Calculated properties

| formula | space group | system | functional | remark | result |
|---|---|---|---|---|---|
| In₂AsP | P4̄m2 | uniaxial [001] strain of -1% | PET-OMAD-S (machine-learned potential) | without LO-TO splitting | highest Γ-point phonon frequency 299 cm⁻¹ |
| GaInZnTe₄ | C2 | +3% (001) biaxial strain, out-of-plane dimension fixed | LAK | - | computed E_g 1.3 eV |